Computed values

formula  space group  system  functional  remark  result
monoclinic PSi$_{2}$Te$_{3}$Y$_{6}$  C2/m, No. 12  +2% equibiaxial strain in (001)  r²SCAN  -  longest distance from Si to its first shell of neighbours 2.923 Å; strain normal to the (001) plane -1.427 %
orthorhombic Si$_{6}$VW$_{2}$  Immm, No. 71  under an applied pressure of 16 GPa  r²SCAN  -  longest distance from Si to its first shell of neighbours 2.621 Å; change in volume -6.224 %
tetragonal Co$_{5}$Si$_{3}$U  P4/mmm, No. 123  +2.25% biaxial (001) strain at constant perpendicular cell length  GGA-PBEsol  doubtful  longest distance from Si to its first shell of neighbours 2.549 Å
orthorhombic Co$_{2}$PuSi$_{2}$  Fmmm, No. 69  +0.75% [100] uniaxial strain  GGA-PBEsol  -  longest distance from Si to its first shell of neighbours 2.469 Å; mean transverse strain -0.162 %
coesite (O$_{2}$Si)  C2/c, No. 15  -0.8% [001] uniaxial strain  HSE06  -  longest distance from Si to its first shell of neighbours 1.621 Å
orthorhombic MoRu$_{2}$Si$_{3}$Zr$_{3}$  Amm2, No. 38  -0.5% [001] uniaxial strain  r²SCAN  -  longest distance from Si to its first shell of neighbours 2.823 Å; mean transverse strain 0.154 %
orthorhombic NiPtSi$_{4}$Zr$_{2}$  Cmc2$_{1}$, No. 36  +0.75% equibiaxial strain in (001)  r²SCAN  -  longest distance from Si to its first shell of neighbours 3.049 Å; strain normal to the (001) plane -0.674 %
monoclinic Cu$_{2}$Se$_{3}$Si  P2$_{1}$/c, No. 14  -0.75% equibiaxial strain in (001)  GGA-PBEsol  -  longest distance from Si to its first shell of neighbours 2.340 Å; strain normal to the (001) plane 0.735 %
open-framework Si (Si24)  Cmcm  -0.8% uniaxial strain along [001]  HSE06  -  longest distance from Si to its first shell of neighbours 2.368 Å; mean transverse strain 0.145 %
monoclinic C$_{3}$Ge$_{6}$Si$_{5}$  Cm, No. 8  under an applied pressure of 8 GPa  r²SCAN  -  longest distance from Si to its first shell of neighbours 2.304 Å; change in volume -6.058 %
orthorhombic GeMn$_{4}$Si$_{3}$Sr$_{2}$  Amm2, No. 38  under an applied pressure of 8 GPa  GGA-PBEsol  -  longest distance from Si to its first shell of neighbours 2.321 Å; change in volume -7.715 %
Zr4Ta2SiC4  C2/m  at 4 GPa  r²SCAN  -  longest distance from Si to its first shell of neighbours 2.513 Å; change in volume -2.097 %
monoclinic NiSi$_{4}$Ti$_{2}$Zr  Pm, No. 6  -2.4% equibiaxial strain in (001)  GGA-PBEsol  -  longest distance from Si to its first shell of neighbours 2.740 Å; strain normal to the (001) plane 4.608 %
PbSi5  Fmm2  -2% uniaxial strain along [100]  r²SCAN  -  longest distance from Si to its first shell of neighbours 2.611 Å; mean transverse strain 0.559 %
orthorhombic InO$_{7}$ScSi$_{2}$  Imma, No. 74  -  r²SCAN  -  longest distance from Si to its first shell of neighbours 1.810 Å
monoclinic Fe$_{2}$Ge$_{3}$Nb$_{2}$Sc$_{2}$Si  Cm, No. 8  -0.75% equibiaxial strain in (100)  r²SCAN  -  longest distance from Si to its first shell of neighbours 2.749 Å; strain normal to the (100) plane 0.602 %
monoclinic Hf$_{3}$N$_{8}$Si$_{3}$  C2, No. 5  +0.5% equibiaxial strain in (001)  r²SCAN  -  longest distance from Si to its first shell of neighbours 1.859 Å
orthorhombic Cu$_{2}$S$_{4}$SiZn  Pmn2$_{1}$, No. 31  -  r²SCAN  -  longest distance from Si to its first shell of neighbours 2.150 Å
orthorhombic Al$_{2}$Ru$_{3}$Si  Cmmm, No. 65  +3% equibiaxial strain in (100)  r²SCAN  -  longest distance from Si to its first shell of neighbours 2.557 Å; strain normal to the (100) plane -2.147 %